tetragonal CaSnS₂ [P4/mmm]
functional: optB88-vdW
calculated band-gap energy: 0.00 eV